First-principles data

Crystal & Symmetry & Theory & Result \\
\hline
CeMg2Si2 & P4/mmm & r2SCAN & formation energy from the elements -0.48 eV per atom \\
hexagonal K$_2$SrO$_4$ & P6$_3$/mmc, No. 194 & r2SCAN & magnetic moment 0.00 μB per atom \\